[r2SCAN on HSE06 geometries] c-BN, vacancy-S pair (Va_{B}–S_{N}), charge -1, spin 1/2, about C3v symmetry, nucleus: N with 4 B at 1.57 Å, 2.87 Å from the atom with the most spin, mean of 3 alike (remark: in a test radical the isotropic part was over 25% off the all-electron value): isotropic ¹⁴N hfcc = 4.61 MHz, ¹⁴N anisotropic hyperfine constant b (A∥ = a + 2b) = 1.15 MHz
[r2SCAN on HSE06 geometries] AlN, Be-Be pair (Be_{Al}–Be_{Al}), charge -1, spin 1/2, about Cs symmetry, nucleus: N with 1 Be at 1.73 Å and 3 Al at 1.88 to 1.90 Å, 3.29 Å from the atom with the most spin, mean of 2 alike (remark: in a test radical the isotropic part was over 25% off the all-electron value): isotropic ¹⁴N hfcc = 2.68 MHz, ¹⁴N anisotropic hyperfine constant b (A∥ = a + 2b) = 1.25 MHz